Calculated properties

CsMn$_{2}$CuAs$_{2}$ (P4/nmm) by r2SCAN+rVV10 => total magnetic moment per atom 0.0 μ_B/atom
Zr$_{6}$CoIn$_{2}$ (P$\bar{6}$2m) by DFT (r2SCAN) => total magnetic moment per atom 0.2 μ_B/atom
KSrTaO$_{4}$ (P1) by hybrid DFT (HSE06) => total magnetic moment per atom 0.0 μ_B/atom
CdFeBr$_{4}$ (R$\bar{3}$m) by r2SCAN+rVV10 => total magnetic moment per atom 0.0 μ_B/atom
strontium tellurite (P6$_{3}$mc) by DFT (PBE) => total magnetic moment per atom 0.0 μ_B/atom
Ca$_{2}$ZrCu$_{4}$ (R$\bar{3}$m) by DFT (r2SCAN) => total magnetic moment per atom 0.0 μ_B/atom
LaMnSbO (P4/nmm) by r2SCAN+U => total magnetic moment per atom 0.0 μ_B/atom
LiRuIF5 (P-1) by r2SCAN+rVV10 => total magnetic moment per atom 0.0 μ_B/atom
AgAuF8 (R-3) by DFT (PBE) => total magnetic moment per atom 0.0 μ_B/atom
potassium hexatitanate (Cm) by r2SCAN+rVV10 => total magnetic moment per atom 0.0 μ_B/atom
SrNi$_{4}$O$_{8}$ (R$\bar{3}$m) by r2SCAN+U => total magnetic moment per atom 0.0 μ_B/atom
Pb(OH)2 (P21) by r2SCAN+rVV10 => total magnetic moment per atom 0.0 μ_B/atom